Computed values

Formula & Method & Remark & ΔE$_{rxn}$ (species adsorbed separately) [eV] \\
\hline
elementary step Ti(NH)I$_{2}$* + H* → Ti(NH)I* + HI* on N/Ti-terminated TiN(100) & RPBE//rev-vdW-DF2 & this method puts whole depositions too far uphill & 1.97 \\